DFT results

We ran r2SCAN+rVV10 on orthorhombic W2TiMoSe8 (tungsten titanium molybdenum selenide) [Pmm2, no. 25] ([010], [100] shear strain component = +0.75%) and found that its D(E) averaged from about 0.4 eV below to about 0.4 eV above EF is 0.293 states/eV per atom, its strain-induced change in total energy is 0.048 meV/atom and its τ_shear is 0.099 GPa.
We ran PBEsol on tetragonal SnSi2 (tin silicide) [I-4m2, no. 119] and found that its Voigt–Reuss–Hill shear modulus is 43.22 GPa, its isotropic Young's modulus in the Voigt–Reuss–Hill (VRH) scheme is 107.6 GPa, its second-order elastic constant C11 is 134.3 GPa, its second-order elastic constant C12 is 28.17 GPa and its second-order elastic constant C13 is 49.04 GPa.